First-principles data

AgCdVO4 (space group Pnma) | HSE06 hybrid DFT | lattice thermal conductivity κ_a at 300 K (Boltzmann transport, HSE06 hybrid functional): 1.24 W/m-K | BTE-calculated LTC along the b axis at 300 K using HSE06: 1.34 W/m-K | κ_L,c (300 K, BTE, HSE06): 1.01 W/m-K | cutoff MFP giving half of the total lattice thermal conductivity at 300 K by the BTE with the HSE06 hybrid functional: 4.2 nm | isotopically pure mean κ_L at 300 K (HSE06, BTE): 1.20 W/m-K | 4ph share of the total scattering rate of heat-carrying phonons at 300 K (HSE06 phonon BTE): 17.0 %